Calculated properties

covellite CuS [P6₃/mmc, no. 194], r2SCAN structure by r²SCAN → ρ₀λ product along a (constant mean free path approximation) 15.6 ×10⁻¹⁶ Ω m², ρλ along the c axis at constant λ 121 ×10⁻¹⁶ Ω m², ρ0λ from the directionally averaged conductivity in the constant-mean-free-path approximation 22.0 ×10⁻¹⁶ Ω m²
IrO2 [P42/mnm] by RPBE (remark: not checked against measurements) → ρ₀λ product along a (constant mean free path approximation) 11.0 ×10⁻¹⁶ Ω m², ρλ along the c axis at constant λ 16.2 ×10⁻¹⁶ Ω m², orientation-averaged ρ₀λ figure of merit in the constant-mean-free-path approximation 12.3 ×10⁻¹⁶ Ω m²
rock-salt TiC [Fm-3m] by TASK (remark: not checked against measurements) → ρλ at constant λ 23.4 ×10⁻¹⁶ Ω m²
delta-ZrH₂ [Fm-3m, no. 225], r2SCAN structure by PBEsol (remark: the lattice has imaginary phonons at 295 K in one or more functionals) → ρλ at constant λ 13.3 ×10⁻¹⁶ Ω m²